Calculated properties

compound & space group & system & functional & remark & result \\
\hline
HfTaNbC₃ & P3m1 & +1.2% biaxial strain in the (11-20) plane & PET-MAD-S 1.6 (machine-learned potential) & - & strain energy 5.099 meV/atom; average in-plane normal stress (+ tensile, − compressive) 5.786 GPa \\
B2NP & I-42d & +1% uniaxial strain along [100] & r²SCAN & - & strain energy 1.187 meV/atom; longitudinal stress in uniaxial tension (+) or compression (−) 4.701 GPa \\
AlAs & P42/mnm & -3.6% uniaxial strain along [110], other dimensions held & r²SCAN & - & strain energy 10.19 meV/atom; longitudinal stress in uniaxial tension (+) or compression (−) -3.797 GPa \\
CaF2 & Fm-3m & +1.5% uniaxial strain along [110] & r²SCAN & - & strain energy 0.953 meV/atom; longitudinal stress in uniaxial tension (+) or compression (−) 1.516 GPa \\
AlBAs₂ & P-4m2 & -1.5% biaxial strain in the (001) plane & r²SCAN & - & strain energy 4.826 meV/atom; average in-plane normal stress (+ tensile, − compressive) -2.929 GPa \\
ordered GaSe₀.₅S₀.₅ & R3m & +0.5% uniaxial strain along [1-100] & SevenNet-l3i5+D3(BJ) (machine-learned potential) & - & strain energy 0.131 meV/atom; longitudinal stress in uniaxial tension (+) or compression (−) 0.367 GPa \\
Pt₃SSe₂Te₃ & P3m1 & +3% uniaxial strain along [1-100] & HSE06+D3(BJ) & - & strain energy 8.464 meV/atom; longitudinal stress in uniaxial tension (+) or compression (−) 4.448 GPa \\
AlSb & - & -2.4% biaxial strain in the (001) plane & r²SCAN & - & strain energy 9.855 meV/atom; average in-plane normal stress (+ tensile, − compressive) -2.290 GPa \\
CdGa4P4Se & R3m & +3.6% shear strain between [1-100] and [11-20] & r²SCAN & - & strain energy 4.399 meV/atom; shear stress 1.808 GPa \\
Cd₃ZnSTe₃ & R3m & +3% biaxial strain in the (11-20) plane & r²SCAN & - & strain energy 13.59 meV/atom; average in-plane normal stress (+ tensile, − compressive) 2.307 GPa \\
monoclinic WO3 & P21/c & +2% uniaxial strain along [010] & r²SCAN & doubtful: the cells may differ in a second way, such as a distortion that only some of them made, so their differences needn't come from the stated change & strain energy -0.435 meV/atom; longitudinal stress in uniaxial tension (+) or compression (−) 1.131 GPa \\
ScAgO2 & P63/mmc & -0.5% biaxial strain in the (0001) plane & PET-OMAD-S (machine-learned potential) & - & strain energy 0.494 meV/atom; average in-plane normal stress (+ tensile, − compressive) -1.180 GPa \\